Calculated properties

The etch step (*O)2Si(OH)2 + HF(g) + MeOH(g) → (*O)2SiF(OH) + CH3OH(g) + H2O(g) (HF replacing OH, with MeOH as the proton's relay) on α-quartz SiO2(0001) with 9.7 geminal silanols per nm² (1.44 nm² cell) was studied in HSE06-D3(BJ)//r2SCAN+rVV10 (remark: not checked against measurements), where its combined adsorption energy of the two reactant molecules before reaction (negative = exothermic) equals -1.10 eV, its reaction energy from the separated reactants to the separated products equals 0.02 eV, its overall reaction energy at the most favorable site found, separated reactants to separated products equals -0.07 eV, its reaction energy with products still adsorbed, relative to the separated reactants equals -0.99 eV and its total desorption energy of both gaseous products equals 1.01 eV.
Within rev-vdW-DF2//r2SCAN+rVV10, the etch step (*Ge)2(*GeI)GeI + H2O(g) + H2O(g) → (*Ge)2(*GeI)Ge(OH) + HI(g) + H2O(g) (H2O replacing I, with a second H2O as the proton's relay) on Ge(100)-(2×1):I with one I on each dimer atom (surface area of 1.28 nm² per cell) (remark: not checked against measurements) is found to have a combined adsorption energy of the two reactant molecules before reaction (negative = exothermic) of -0.44 eV, a reaction energy from the separated reactants to the separated products of 0.68 eV, a reaction energy with products still adsorbed, relative to the separated reactants of 0.15 eV and a total desorption energy of both gaseous products of 0.53 eV.